Simulation summary

As1 F6 K1 [#148] | DFT-HSE06 | calculated E<sub>g</sub>: 8.2 eV
NpSbTe [P4/nmm] | r2SCAN+rVV10 | calculated E<sub>g</sub>: 0.0 eV
I2 La2 Te1 [#166] | DFT-r2SCAN | calculated E<sub>g</sub>: 0.0 eV
Be1 Ce1 N2 [#122] | DFT-r2SCAN | calculated E<sub>g</sub>: 0.5 eV